Within PBEsol, Ba₃RhO₆ (C2/m, monoclinic) (remark: not the ground state; without LO-TO splitting) is found to have a highest-frequency Γ mode without LO–TO splitting of 662 cm⁻¹.

AuAgCu₂ (P4/mmm, tetragonal) was studied in PBEsol (remark: without LO-TO splitting), where its highest-frequency Γ mode without LO–TO splitting equals 211 cm⁻¹.

SrAl₂P₂ (R3̄m, rhombohedral) (cell parameters taken from SrIn₂P₂) was studied in HSE06 (remark: without LO-TO splitting), where its highest-frequency Γ mode without LO–TO splitting equals 394 cm⁻¹.

Within MACE-MPA-0+D3(BJ) (machine-learned potential), Cu₂Bi₂O₂SSe (P4mm, tetragonal) (under uniaxial strain of +2.4% in the [001] direction, other dimensions fixed) (remark: without LO-TO splitting) is found to have a highest-frequency Γ mode without LO–TO splitting of 409 cm⁻¹.